Computed values

r2SCAN predicts that intermetallic La6Mg5Al in Cmmm, No. 65 has an electrons per atom (filled shells, La 5d) of 2.7, a band centre from the Fermi level (filled shells, La 5d) of -1.19 eV, an electrons per atom (filled shells, La 4f) of 0.1, a band centre from the Fermi level (filled shells, La 4f) of -0.69 eV, an electrons per atom (filled shells, Al 3p) of 2.2 and a band centre from the Fermi level (filled shells, Al 3p) of -1.35 eV.
r2SCAN predicts that intermetallic SrAu10In in Pmmm, No. 47 has an absorption of a small sphere in water (400 to 700 nm) of 24 μm²/μm³ and an absorption of a small sphere in water (700 to 1350 nm) of 4.8 μm²/μm³.
r2SCAN predicts that intermetallic VW4Mo4 in Fmmm, No. 69 has a bulk modulus of 287 GPa.
r2SCAN gives Ca2AuSi3 (calcium gold silicide) in Fmmm, No. 69 a nearest neighbours (Si–Si) of 2.32 Å, a nearest neighbours (Au–Si) of 2.41 Å, a nearest neighbours (Ca–Si) of 3.18 Å and a nearest neighbours (Ca–Au) of 3.22 Å.